{"formula": "Cl_i defect in amorphous Ga-Zn oxide, cation ratio Ga:Zn = 1:1", "case": "mean of the values at the individual sites", "xc": "DD-PBE0", "remark": "a learned potential made the glass; not checked against measurements; a lower hop is often missed; one hop doesn't show how mobile it is", "lowest Cl hopping barrier, q = -1 [eV]": 1.34}
{"formula": "H_i defect in amorphous In-Mg oxide, cation ratio In:Mg = 5:1", "case": "mean of the values at the individual sites", "xc": "HSE06 hybrid DFT", "remark": "a learned potential made the glass; not checked against measurements; in r2SCAN it would probably ionise first at some sites", "minimum single-hop migration barrier of H among metal sites, q = -1 [eV]": 0.69}
{"formula": "an interstitial N2 molecule in amorphous In-Ga-Zn oxide (In:Ga:Zn = 4:1:1)", "case": "mean over sites beside voids", "xc": "HISS", "remark": "a learned potential made the glass; not checked against measurements; a lower hop is often missed; one hop doesn't show how mobile it is", "minimum activation energy for a single N₂ diffusion jump in the 0 charge state [eV]": 1.97}
{"formula": "interstitial Cl in a-InGaZnO₄ cooled at a rate of 270 K ps⁻¹", "case": "mean of the values at the individual sites", "xc": "HISS", "remark": "a learned potential made the glass; not checked against measurements; a lower hop is often missed; one hop doesn't show how mobile it is", "lowest Cl hopping barrier, q = -1 [eV]": 1.06}
{"formula": "Cl_i defect in amorphous In-Zn oxide, cation ratio In:Zn = 1:1", "case": "mean of the values at the individual sites", "xc": "DD-PBE0", "remark": "a learned potential made the glass; not checked against measurements; a lower hop is often missed; one hop doesn't show how mobile it is", "lowest Cl hopping barrier, q = -1 [eV]": 1.45}
{"formula": "an O vacancy in amorphous In-Sn oxide (In:Sn = 9:1)", "case": "mean over sites", "xc": "DD-PBE0", "remark": "a learned potential made the glass; not checked against measurements", "minimum single-hop barrier for vacancy migration, q = +2 [eV]": 0.59}